Computed values

r²SCAN with HSE06 band edges gives a Na-for-Zn substitution (Na_{Zn}) in zinc-blende ZnS (best-case growth conditions for incorporation, μ_Na = -1.94 eV and μ_Zn = -1.88 eV with the elemental standard states as zero) (remark: not checked against measurements) a defect formation energy at the valence band maximum (q = +1) of 2.09 eV, a defect formation energy at the valence band maximum (q = -1) of 2.19 eV and a formation energy ΔEf with the Fermi level at the center of the bandgap of 0.50 eV.
r²SCAN with HSE06 band edges predicts that Ca on Li's site in ferroelectric LiTaO3 [R3c] (in the growth that favours it most, with chemical potentials relative to the elements of -2.67 eV for Ca and -1.27 eV for Li) (remark: not checked against measurements) has a defect formation energy at the valence band maximum (q = +1) of -3.54 eV and a formation energy ΔEf with the Fermi level at the center of the bandgap of -0.83 eV.
r²SCAN with HSE06 band edges gives a Cr-for-Al substitution (Cr_{Al}) in monoclinic Al7BN8 [Cm] (ordered alloy, Wyckoff position 4b coordinated by 4 N atoms at 1.90 Å on average, in the growth limit that minimizes the defect formation energy, with Cr and Al chemical potentials of 0 and -1.51 eV referenced to the pure elements) (remark: the host itself is unstable; the chemical potentials are unsure; an unsure finite-size correction; not checked against measurements) a defect formation energy at the valence band maximum (q = +3) of -3.38 eV and a defect formation energy at the valence band maximum (q = -3) of 14.71 eV.
r²SCAN with HSE06 band edges predicts that an Ag-for-Zn substitution (Ag_{Zn}) in cubic Zn4SeS3 [P-43m] (ordered alloy, at the chemical-potential limit that minimizes the defect formation energy, μ_Ag = -0.18 eV and μ_Zn = -1.66 eV referenced to the elements) (remark: not checked against measurements) has a defect formation energy at the valence band maximum (q = +2) of 1.86 eV and a defect formation energy at the valence band maximum (q = -1) of 1.95 eV.